Computed values

Within r2SCAN, substitutional manganese (MnMo) in Mo [Im-3m] (supercell, N_sites = 108) is found to have a q_Bader(Mn) of 0.26 e, a minimum Mn-Mo distance of 2.75 Å, an offset Δr(Mn) from the lattice site of 0.00 Å, a coordination number of Mn of 8, a relaxation volume ΔV_rel of -1.6 Å3 and a hydrostatic component of the elastic dipole, Tr(P)/3 of -2.8 eV.